Calculated properties

With DFT-PBEsol, we obtain for the band of the bend of OH bonded to Si (2 modes per cell) at the reacting site before the step O-HfI3* + H2S → O-HfI2(SH)* + HI (earlier: HfI4 binds at O-H and loses I as HI) on hydroxylated (101) face of α-cristobalite SiO2 with 4.9 OH nm⁻² present as single silanols (cell area 1.6 nm²) (remark: such values missed their lab check in r2SCAN+rVV10) a harmonic wavenumber (intensity-weighted mean) of 878 cm-1.